Task: estimate the r2SCAN+rVV10 result for Pt3Sb4Te2 (P31m).
Answer: magnetization M 0.00 μB per atom

Task: estimate the r²SCAN result for La18Mn8GaSb36 (C2) (remark: the magnetic order is undecided).
Answer: magnetization M 0.59 μB per atom